Computed values

1. Cd1 Hg2 Se4 Sn1(010) slab (Pmn2$_1$), 15.0 Å film: r²SCAN electron affinity 3.72 eV